Fe₃Pt₂Ni₃ (P4mm, tetragonal), neutral H interstitial, 32-site supercell | PBEsol | density of electronic states g(E) within roughly 0.4 eV on either side of the Fermi level 0.979 states/eV per atom | spin polarization ratio near the Fermi energy -37.98 % | M_tot per cell 43.43 μ_B | maximum local spin moment 2.887 μ_B
RbPtF6 (R-3m) | OFR2 | density of electronic states g(E) within roughly 0.4 eV on either side of the Fermi level 0.942 states/eV per atom
Ti₃TaC₂ (R-3m, rhombohedral) | TPSS | density of electronic states g(E) within roughly 0.4 eV on either side of the Fermi level 0.676 states/eV per atom
Ti₂IrRh₉ (P4/mmm, tetragonal), neutral Ti antisite on the Ir site, 48-site supercell | HSE06 | density of electronic states g(E) within roughly 0.4 eV on either side of the Fermi level 0.541 states/eV per atom
ZrNi₆Si₄ (P-6m2, hexagonal) | HSE06 | density of electronic states g(E) within roughly 0.4 eV on either side of the Fermi level 0.351 states/eV per atom
Au₁₂Ge (Im-3, cubic), Cu dopant on an Au site, 1 out of 24 | r²SCAN | density of electronic states g(E) within roughly 0.4 eV on either side of the Fermi level 0.343 states/eV per atom
Pt₅NiAl₉ (P3m1, trigonal), neutral vacant Al site (site 8 of 9), 45-site supercell | r²SCAN | density of electronic states g(E) within roughly 0.4 eV on either side of the Fermi level 0.245 states/eV per atom
MgIn2Ga2 (P4/mbm), Tl substituting for In, 1 in 12 | r²SCAN | density of electronic states g(E) within roughly 0.4 eV on either side of the Fermi level 0.418 states/eV per atom
SrMgIrGe₂ (I-4m2, tetragonal), neutral Ge antisite on the Ir site, 25-site supercell | PBEsol | density of electronic states g(E) within roughly 0.4 eV on either side of the Fermi level 0.437 states/eV per atom
tin(II) sulfide (Amm2, orthorhombic), Al dopant on a Sn site (4-fold site), doped with 4.17% aluminum | LDA | density of electronic states g(E) within roughly 0.4 eV on either side of the Fermi level 0.122 states/eV per atom
Pt4Cu5Ge (P-1), neutral Pt vacancy (next to 8 Cu, 1 Ge and 3 Pt), 30-atom cell | optB88-vdW | density of electronic states g(E) within roughly 0.4 eV on either side of the Fermi level 0.348 states/eV per atom
YbHg2 (P6/mmm), La substituting for Yb, 1 in 12 | HSE06 | density of electronic states g(E) within roughly 0.4 eV on either side of the Fermi level 0.386 states/eV per atom
AgCu₃ (R-3m, rhombohedral) | PBEsol | density of electronic states g(E) within roughly 0.4 eV on either side of the Fermi level 0.293 states/eV per atom
AgCuAu₂Sn₂ (Cmme, orthorhombic) | LDA | density of electronic states g(E) within roughly 0.4 eV on either side of the Fermi level 0.321 states/eV per atom
V₁₂GeAs₃ (Fm-3, cubic) | rMS-RPBEl | density of electronic states g(E) within roughly 0.4 eV on either side of the Fermi level 0.912 states/eV per atom
Y₂Pt₃PdGa₂ (P3m1, trigonal) | LDA | density of electronic states g(E) within roughly 0.4 eV on either side of the Fermi level 0.483 states/eV per atom
Ta₂NbV₂N₅ (P3m1, trigonal), neutral vacant N site (site 4 of 5), 40-site supercell | r2SCAN+D3(BJ)-ATM | density of electronic states g(E) within roughly 0.4 eV on either side of the Fermi level 0.199 states/eV per atom | spin polarization ratio near the Fermi energy 29.48 % | M_tot per cell 0.982 μ_B | maximum local spin moment 0.627 μ_B
Y₄ScP₅ (I4/m, tetragonal), neutral Li interstitial, 30-site supercell | r²SCAN | density of electronic states g(E) within roughly 0.4 eV on either side of the Fermi level 0.117 states/eV per atom
Ti₅In₂Sn (I4/mmm, tetragonal) | HSE06 | density of electronic states g(E) within roughly 0.4 eV on either side of the Fermi level 0.665 states/eV per atom
Cr4Al13Si4 (I-4m2) | HSE06 | density of electronic states g(E) within roughly 0.4 eV on either side of the Fermi level 0.186 states/eV per atom | spin polarization ratio near the Fermi energy 6.39 % | maximum local spin moment 0.824 μ_B
Sn₂Ge₃C (Cm, monoclinic) | PBEsol | density of electronic states g(E) within roughly 0.4 eV on either side of the Fermi level 0.168 states/eV per atom | shear modulus (VRH average) 39.68 GPa | Young's modulus (Voigt–Reuss–Hill average) 99.95 GPa | Voigt-Reuss-Hill Poisson ratio ν_VRH 0.259 | speed of sound (longitudinal, polycrystalline) 4.548 km/s | aggregate shear-wave velocity VS 2.592 km/s
LiIrF6 (R-3), Mg substituting for Li, 1 in 4 | PBEsol | density of electronic states g(E) within roughly 0.4 eV on either side of the Fermi level 0.515 states/eV per atom | spin polarization ratio near the Fermi energy -83.14 % | M_tot per cell 7 μ_B | maximum local spin moment 0.982 μ_B
gamma2-Mn₅Al₈, Mg dopant on a Mn site (next to 6 Al and 6 Mn), 1 out of 10 | r²SCAN | density of electronic states g(E) within roughly 0.4 eV on either side of the Fermi level 0.492 states/eV per atom | spin polarization ratio near the Fermi energy -25.20 % | maximum local spin moment 3.351 μ_B
Hf₃Zr₃VBi₂ (P31m, trigonal), Ta dopant on a Zr site, 1 out of 9 | r²SCAN (remark: doubtful: the cells may differ in a second way, such as a distortion that only some of them made, so their differences needn't come from the stated change) | density of electronic states g(E) within roughly 0.4 eV on either side of the Fermi level 0.728 states/eV per atom
V₃B₂ (P4/mbm, tetragonal), Sc dopant on a vanadium site (12-fold site), 1 out of 18 | PBEsol | density of electronic states g(E) within roughly 0.4 eV on either side of the Fermi level 0.472 states/eV per atom
V₇Ge (Pm-3, cubic), As dopant on a Ge site, 1 out of 4 | r²SCAN | density of electronic states g(E) within roughly 0.4 eV on either side of the Fermi level 0.948 states/eV per atom
NbRh (P4/mmm, tetragonal), In dopant on a Nb site, doped with 12.5% indium | HSE06 | density of electronic states g(E) within roughly 0.4 eV on either side of the Fermi level 0.624 states/eV per atom
Ca₂Au₃Zn₆ (P-62m, hexagonal) | PBEsol (remark: doubtful) | density of electronic states g(E) within roughly 0.4 eV on either side of the Fermi level 0.370 states/eV per atom
Ti₂HfNb₂C₅ (R3m, rhombohedral), neutral vacant Hf site, 40-site supercell | r²SCAN | density of electronic states g(E) within roughly 0.4 eV on either side of the Fermi level 0.263 states/eV per atom
ZrNbSnS₆ (P3m1, trigonal), As dopant on a S site (site 5 of 6), 1 out of 24 | rev-vdW-DF2 | density of electronic states g(E) within roughly 0.4 eV on either side of the Fermi level 0.337 states/eV per atom
Hf3Fe2In3 (P31m), Ge substituting for In, 1 in 9 | HSE06 | density of electronic states g(E) within roughly 0.4 eV on either side of the Fermi level 0.518 states/eV per atom
LaAg₃In₂ (P6₃/mmc, hexagonal), neutral vacant La site, 36-site supercell | PBEsol (remark: doubtful) | density of electronic states g(E) within roughly 0.4 eV on either side of the Fermi level 0.457 states/eV per atom